Simulation summary

Crystal, Space group, System, Method, Remark, Volume per atom [Å^3/atom]
Ge2C, Imm2, -, GFN1-xTB (tight binding), -, 16.1
Ba2Zn4Bi3P, "C222, #21", under biaxial strain of -1.5% in the (001) plane, PET-MAD-S 1.6 (machine-learned potential), doubtful: it relaxed to a cell whose proportions differ from the given one's by over 8%, 25.9
Sr2Ir2AlSi, "P4mm, #99", -, vdW-DF-cx, -, 22.8
Fe5Ga, Cmmm, +1.6% biaxial strain in the (001) plane, HSE06, -, 12.9